Calculated properties

| formula | symmetry | functional | cell volume per atom [Å³/atom] |
|---|---|---|---|
| Na2FeO4 | Fd-3m | r²SCAN+U | 12.2 |
| Li3 Sb1 Te3 | Pna21, #33 | r²SCAN+D4 | 28.0 |
| Zr5TaC6 | C2/m | DFT (r2SCAN) | 12.7 |
| Ag3 Au7 K2 | Imm2, #44 | DFT (r2SCAN) | 21.4 |